First-principles data

crystal & space group & system & functional & result & observed \\
\hline
Co4PtGe (cobalt platinum germanide) & P-6m2 & - & TPSS & near-Fermi-level density of states (DOS, window half-width ≈ 0.2 eV) 1.156 states/eV per atom; DOS spin polarization near EF -57.31 %; maximum spin magnetic moment on a single atom 1.721 Bohr magnetons & - \\
TaAs (tantalum arsenide) & P-6m2 & (0001) in-plane biaxial strain of +1.5% & PET-MAD-S 1.6 (machine-learned potential) & ΔE vs. the undeformed cell 5.692 meV per atom; mean biaxial stress (tension positive) 3.529 GPa & - \\
ordered Ta0.5Nb0.5Co3 & P-6m2 & - & rSCAN & near-Fermi-level density of states (DOS, window half-width ≈ 0.2 eV) 0.828 states/eV per atom & - \\
MgCdZn2Te4 (magnesium cadmium zinc telluride) & P-4m2 & - & DFT-PBE & lowest zone-centre optic mode frequency (negative when imaginary) 36.36 cm-1 & - \\
Pb-Sn compound PbSn & R-3m & - & DFT-PBE & near-Fermi-level density of states (DOS, window half-width ≈ 0.2 eV) 0.541 states/eV per atom; avg. Fermi velocity vF 12.65 10⁵ m/s; energy relative to the I-4m2 phase -63.52 meV per atom & - \\
YIn2BN4 & I4/mmm & - & DFT-PBE & theoretical band-gap energy 0.29 eV & - \\
ZnO (zinc oxide) & P42/mnm & (001) in-plane biaxial strain of +2% & vdW-DF-cx & theoretical minimum direct band gap 0.862 eV & unstrained ZnO (wurtzite, P63mc): band gap = 3.2 eV \\
MgCdSc4O8 (magnesium cadmium scandium oxide) & F-43m & - & MACE-MPA-0 (machine-learned potential) & bulk elastic modulus 134 GPa & - \\